First-principles data

Task: estimate the LAK on r2SCAN geometries result for an O atom (bonded to 2 Ga and 1 Zn at 1.88 to 1.96 Å) in amorphous In-Ga-Zn oxide (In:Ga:Zn = 2:1:3) (defect-free, quenched sample 3) (remark: such values missed their lab check; a learned potential made the glass).
Answer: quadrupole coupling C_Q of ¹⁷O 4.70 MHz

Q: What does LAK on r2SCAN geometries give for an O atom (bonded to 1 In and 2 Ga; 3.23 Å from the defect) at an O vacancy (charge +2; the missing O was bonded to 2 Ga and 1 Zn; nearest metals Ga at 2.2 Å, Zn at 2.5 Å, Ga at 2.9 Å, Ga at 3.0 Å and Ga at 3.2 Å) in a-In–Ga–Zn–O with cation ratio In:Ga:Zn = 1:4:1 (remark: such values missed their lab check; a learned potential made the glass; includes a lasting rearrangement of the glass; the sign means little, as η is near 1)?
A: The quadrupole coupling C_Q of ¹⁷O is -3.21 MHz.